We ran HISS on an H-decorated N dangling bond with two Si neighbours near the interface of Si₃N₄ on the polar surfaces of Al₀.₂₅Ga₀.₇₅N (N-face (0001̄) Al₀.₂₅Ga₀.₇₅N/a-Si₃N₄ interface 2, 4.6 Å into the Si₃N₄) (remark: one site in one model; a lower structure may be missing; not checked against measurements) and found that its passivation reaction energy (negative if exothermic) exchanging atoms with H2 molecules (Fermi level at mid-gap of Al0.25Ga0.75N) is -2.26 eV.
We ran HSE06 on a substitutional silver impurity at the silicon site (Ag_Si) in β-Si₃N₄ (charge 0, spin 3/2, about Cs symmetry, nucleus: Si with 4 N at 1.72 to 1.73 Å, 1.73 Å from the atom with the most spin, the higher in axial coupling's size of 2 such) (remark: the isotropic part lacks core polarization) and found that its principal ²⁹Si hyperfine value (smallest in size) is 7.59 MHz, its principal ²⁹Si hyperfine value (middle in size) is 8.91 MHz and its principal ²⁹Si hyperfine value (largest in size) is 8.95 MHz.
We ran RPBE on r2SCAN geometries on a substitutional vanadium impurity at the tantalum site in Ta₄N₅ in I4/m, No. 87 (chemical potentials bounded by the elemental phases or spontaneous vacancy formation, competing compounds not considered) (remark: not checked against measurements) and found that its solution energy (Ta-rich, V from bulk V) is 0.20 eV and its solution energy (N-rich, V from bulk V) is -1.57 eV.
We ran HSE06 on a substitutional carbon impurity at the oxygen site (C_O) in beta-Ga₂O₃ in C2/m, No. 12 (Wyckoff letter i, multiplicity 4, bonded to 3 Ga, mean bond length 1.87 Å) (remark: a further charge may be stable) and found that its highest stable charge is 6 e.